Task: estimate the r2SCAN result for Sc3Au4Al7 (C2/m).
Answer: ρ_calc 7.43 g cm⁻³, energy relative to the most stable decomposition products 7 meV per atom, E_coh 4.30 eV atom⁻¹ and density of states at the Fermi level 0.32 per eV per atom

Q: What does r2SCAN give for RhCu4 (R-3m, #166)?
A: The ρ_calc is 9.82 g cm⁻³, the energy relative to the most stable decomposition products is 28 meV per atom, the E_coh is 4.18 eV atom⁻¹ and the density of states at the Fermi level is 0.49 per eV per atom.

Q: What does r2SCANh give for ErBiTe3 (R3m, #160)?
A: The ρ_calc is 7.20 g cm⁻³ and the energy relative to the most stable decomposition products is 27 meV per atom.

Q: What does r2SCAN give for CrAl7 (Fm-3m, #225)?
A: The ρ_calc is 3.21 g cm⁻³, the energy relative to the most stable decomposition products is 43 meV per atom, the E_coh is 3.64 eV atom⁻¹ and the density of states at the Fermi level is 0.39 per eV per atom.
When CrAl7 (orthorhombic) is measured, the density is 3.027 g/cm³ (X-ray).

Q: What does r2SCAN give for NaInNb(PO4)3 (R3c, #161)?
A: The ρ_calc is 3.47 g cm⁻³, the energy relative to the most stable decomposition products is 22 meV per atom and the E_coh is 5.47 eV atom⁻¹.

Task: estimate the r2SCAN result for CaNi2Cu3 (Cmmm, #65).
Answer: ρ_calc 6.86 g cm⁻³, energy relative to the most stable decomposition products -3 meV per atom, E_coh 3.96 eV atom⁻¹ and density of states at the Fermi level 0.48 per eV per atom

Task: estimate the r2SCAN+rVV10 result for CuIn2AsTe2 (Imm2, #44).
Answer: ρ_calc 5.87 g cm⁻³, energy relative to the most stable decomposition products 58 meV per atom and E_coh 3.20 eV atom⁻¹

Task: estimate the r2SCAN+rVV10 result for Sn3Sb4 (R-3m, #166).
Answer: ρ_calc 6.87 g cm⁻³, energy relative to the most stable decomposition products 16 meV per atom, E_coh 3.08 eV atom⁻¹ and density of states at the Fermi level 0.35 per eV per atom

Task: estimate the r2SCAN result for Mg3NF3 (Pm-3m, #221).
Answer: ρ_calc 3.21 g cm⁻³, energy relative to the most stable decomposition products -15 meV per atom and E_coh 4.61 eV atom⁻¹
Experiment gives Mg3NF3 (Pm-3m) a density of 3.18 g/cm³ (cubic, X-ray density, powder X-ray diffraction).

Q: What does PBEsol give for V3CP (Cmcm)?
A: The ρ_calc is 5.92 g cm⁻³, the energy relative to the most stable decomposition products is 2 meV per atom and the density of states at the Fermi level is 0.72 per eV per atom.

Task: estimate the r2SCAN+rVV10 result for AgGe3Te4 (Pm, #6).
Answer: ρ_calc 6.75 g cm⁻³, energy relative to the most stable decomposition products 27 meV per atom, E_coh 3.21 eV atom⁻¹ and density of states at the Fermi level 0.34 per eV per atom

Q: What does r2SCAN give for La2PtCu3 (Imm2, #44)?
A: The ρ_calc is 8.71 g cm⁻³, the energy relative to the most stable decomposition products is 28 meV per atom, the E_coh is 4.71 eV atom⁻¹ and the density of states at the Fermi level is 0.77 per eV per atom.

Task: estimate the r2SCAN result for NaHf3N4 (Pm-3m, #221).
Answer: ρ_calc 11.14 g cm⁻³, energy relative to the most stable decomposition products 122 meV per atom, E_coh 6.52 eV atom⁻¹ and density of states at the Fermi level 0.12 per eV per atom

Q: What does r2SCAN give for Sc4Al2O (I4/mmm, #139)?
A: The ρ_calc is 3.06 g cm⁻³, the energy relative to the most stable decomposition products is 119 meV per atom, the E_coh is 4.87 eV atom⁻¹ and the density of states at the Fermi level is 0.17 per eV per atom.

Q: What does r2SCAN give for ThRh2Cu (P4/mmm, #123)?
A: The ρ_calc is 12.26 g cm⁻³, the energy relative to the most stable decomposition products is -41 meV per atom, the E_coh is 5.84 eV atom⁻¹ and the density of states at the Fermi level is 0.34 per eV per atom.

Q: What does r2SCAN+rVV10 give for InGa2P3 (Cc)?
A: The ρ_calc is 4.42 g cm⁻³, the energy relative to the most stable decomposition products is 14 meV per atom and the E_coh is 3.67 eV atom⁻¹.

Task: estimate the r2SCAN+rVV10 result for Na4SnO4 (P-1).
Answer: ρ_calc 3.46 g cm⁻³, energy relative to the most stable decomposition products 42 meV per atom and E_coh 3.89 eV atom⁻¹

Q: What does r2SCAN+rVV10 give for ordered In0.75Al0.25As (P-43m, #215)?
A: The ρ_calc is 5.23 g cm⁻³, the energy relative to the most stable decomposition products is 8 meV per atom and the E_coh is 3.41 eV atom⁻¹.

Task: estimate the r2SCAN result for Pt3Cd2In2 (R-3m).
Answer: ρ_calc 12.96 g cm⁻³, energy relative to the most stable decomposition products 26 meV per atom, E_coh 3.92 eV atom⁻¹ and density of states at the Fermi level 0.22 per eV per atom

Task: estimate the r2SCAN+rVV10 result for Na2(C3H6O4SCl)2·H2O (C2/c, #15).
Answer: ρ_calc 1.85 g cm⁻³, energy relative to the most stable decomposition products 166 meV per atom and E_coh 4.14 eV atom⁻¹

Task: estimate the PBEsol result for zinc-blende FeN (F-43m).
Answer: ρ_calc 6.38 g cm⁻³, energy relative to the most stable decomposition products -160 meV per atom and density of states at the Fermi level 0.62 per eV per atom

Q: What does r2SCAN give for CuZn2GaSe4 (I-4, #82)?
A: The ρ_calc is 5.41 g cm⁻³ and the E_coh is 3.18 eV atom⁻¹.

Q: What does r2SCAN give for DyZn5 (P6/mmm, #191)?
A: The ρ_calc is 8.22 g cm⁻³, the energy relative to the most stable decomposition products is -5 meV per atom and the density of states at the Fermi level is 0.29 per eV per atom.

Q: What does r2SCAN+rVV10 give for ScZr2In (I4/mmm, #139)?
A: The ρ_calc is 6.38 g cm⁻³, the energy relative to the most stable decomposition products is 31 meV per atom, the E_coh is 5.01 eV atom⁻¹ and the density of states at the Fermi level is 0.73 per eV per atom.